DFT results

## Ca2PtAu (P21/m)
GGA-PBEsol results
volume: 23.2 Å³/atom

## Zr2V2C3N (C2/m, no. 12)
GGA-PBEsol results
volume: 10.5 Å³/atom